Task: estimate the RPA@r²SCAN result for ordered Mg₀.₅Zn₀.₅S (No. 160).
Answer: ΔHf -1.43 eV atom⁻¹

Q: What does PBEsol give for SnTaZr₂ (No. 63) (remark: without LO-TO splitting)?
A: The maximum zone-center phonon frequency (no LO-TO splitting) is 234 1/cm.

Task: estimate the PBEsol result for SrHfSb (I4/mmm) (remark: without LO-TO splitting).
Answer: maximum zone-center phonon frequency (no LO-TO splitting) 162 1/cm

Task: estimate the r2SCAN result for FeGaMn₂ (No. 123) (remark: doubtful: it relaxed to a cell whose proportions differ from the given one's by over 8%).
Answer: atomic volume 13.4 Å3/atom